Au5Cu in P4/mmm / r2SCAN / volume 16.5 Å³ per atom
tetragonal AuCu2Zn in I-4m2 / PET-OMat-S (machine-learned potential) / elastic constant C44 39.70 GPa / Poisson's ratio (Hill average) 0.394 / longitudinal speed of sound in a polycrystal 3.756 km/s / transverse speed of sound in a polycrystal 1.569 km/s / elastic Debye temperature 219.3 K
15R-SZn, +0.8% biaxial strain in the (0001) plane / PBEsol / static dielectric constant 9.0 [experiment: unstrained SZn (phase not stated): static permittivity = 8.3 (300 K)]
cubic K2PRb in Fm-3m / PBEsol (remark: doubtful) / mean electronic relative permittivity 6.430 / long-wavelength refractive index (mean over directions) 2.536
Ti2PdAg in Fm-3m / PBEsol / density of states within about 0.2 eV of the Fermi level 1.534 states/eV per atom / mean Fermi velocity 2.400 10⁵ m/s / spin polarisation near the Fermi level 13.94 % / largest spin moment on one atom 0.277 μB / elastic constant C11 130.4 GPa / elastic constant C12 150.1 GPa
monoclinic GeSi3TiZr in C2 / r2SCAN / mean distance from the Zr site to its 10 nearest neighbours 2.790 Å
tetragonal AlBN2 in P-4m2, +0.75% shear strain between [100] and [001] / PBEsol on HSE06 bands with spin–orbit coupling / electron mobility at 300 K (mean over directions) 667.1 cm²/(V s) / hole mobility at 300 K (mean over directions) 91.68 cm²/(V s)
Pb2MgSnTe4 in R-3m / OFR2 / hole mass (harmonic mean over directions) 0.150 m_e